Crystal & Case & Theory & Electron work function [eV] \\
\hline
tantalum disulphide (TaS2) & free-standing 2D crystal, -1.5% biaxial strain in its plane & MS2 & 6.0 \\